amorphous SiO2 surface with an OH density of 4.1 nm⁻², reaction O-H* + Ru(dmbd)(CO)3 → O-Ru(CO)3(dmbd·H)* (Ru(dmbd)(CO)3 = tricarbonyl(2,3-dimethylbutadiene)ruthenium) at a full inhibitor layer of (dimethylamino)trimethylsilane (bound by SiMe3(NMe2) + H* → SiC3H9* + C2H7N; 2.8 per nm²), 1.45 nm² surface unit cell, gas-phase pressure of 10 Pa by transition-state theory on r2SCAN+rVV10 (remark: not checked against measurements; a higher saddle may lie on the way; one patch of a glass that a learned potential made; the slab has a lower form; with estimated vibrations) => log10(r_net / s⁻¹) per site at 150 °C, competing reactions neglected -40.5, log10(r_net / s⁻¹) per site at 250 °C, competing reactions neglected -33.4, log10(r_net / s⁻¹) per site at 350 °C, competing reactions neglected -28.7